Calculated properties

Within optB88-vdW//r2SCAN+rVV10, the reaction RuCp2 → C10H9Ru* + H* (by C-H scission, with the H going to the surface's O; RuCp2 = bis(cyclopentadienyl)ruthenium) on (110)-oriented W with a (2×1) superstructure of O in threefold hollows (one O per two surface W atoms) (cell footprint 1.13 nm²) (remark: r2SCAN+rVV10 missed its lab check on barriers) is found to have an Ea from the adsorbed state of 0.65 eV and an apparent activation energy relative to the separated reactants of -0.11 eV.
Dimethylbis(methylcyclopentadienyl)hafnium adsorbed on a full inhibitor layer of butanethiol (bound by BuSH → C4H9S* + ½ H2; 5.7 per nm²) on bare Ru(0001) (1.57 nm² cell) was studied in r2SCAN+rVV10, where its nearest-neighbor distance from the molecule's Hf to inhibitor H equals 3.23 Å, its vertical position of the precursor's Hf atom relative to the topmost non-hydrogen atom of the unperturbed layer, positive above equals 3.4 Å and its adsorbate net charge from Bader analysis equals 0.01 e.
The reaction [C6H7N]* + HfCl4 → [C6H7N]·HfCl4 at a full inhibitor layer of aniline (bound by aniline → aniline*; 3.3 per nm²) on amorphous HfO2 with 6.7 F per nm² (1.19 nm² cell) was studied in optB88-vdW//r2SCAN+rVV10 (remark: not checked against measurements; one patch of a glass that a learned potential made; the slab has a lower form), where its reaction energy before product desorption, relative to the separated reactants equals -0.46 eV and its net reaction energy with reactants and products at infinite separation equals 0.97 eV.
Within transition-state theory on optB88-vdW//r2SCAN+rVV10, the reaction [C5HF6O2]* + Mo(CO)6 → [C5HF6O2]Mo(CO)5* + CO at a full inhibitor layer of hexafluoroacetylacetone (enol) (bound by Hhfac → C5HO2F6* + ½ H2; 2.8 per nm²), less one molecule per cell, on TiN(100) (clean surface) (1.78 nm² surface unit cell, gas-phase pressure of 10 Pa) (remark: not checked against measurements; from a constrained structure, not a true saddle; its electronic state is in doubt; with estimated vibrations) is found to have a log k (base 10, k in s⁻¹) for the surface reaction from the adsorbed state at 250 °C of -16.3.
Within transition-state theory on HSE06-D3(BJ)//r2SCAN+rVV10, (cyclopentadienyl)tris(dimethylamido)hafnium adsorbed on a full inhibitor layer of octylphosphonic acid (bound by OctPO3H2 + OH* → PC8H18O3* + H2O; 4.1 per nm²) on amorphous SiO2 with 4.1 OH/nm² (1.45 nm² surface unit cell, gas-phase pressure of 10 Pa) (remark: not checked against measurements; one patch of a glass that a learned potential made; the slab has a lower form; with estimated vibrations) is found to have a lg θeq for molecular adsorption at 250 °C, with no reactions considered of -9.5.
The reaction HfCl4 → HfCl3* + Cl* at a full inhibitor layer of (dimethylamino)trimethylsilane (bound by SiMe3(NMe2) → SiC5H14N* + ½ H2; 1.9 per nm²) on bare Cu(110) (1.08 nm² cell, gas at 10 Pa) was studied in transition-state theory on rev-vdW-DF2//r2SCAN+rVV10 (remark: not checked against measurements; from a constrained structure, not a true saddle; the inhibitors move aside, over an unknown barrier; with estimated vibrations), where its log k (base 10, k in s⁻¹) for the surface reaction from the adsorbed state at 250 °C equals 7.5.